Within r2SCAN meta-GGA, BaCa₂(AsO₄)₂ (R3̄) is found to have a bulk modulus of 88 GPa.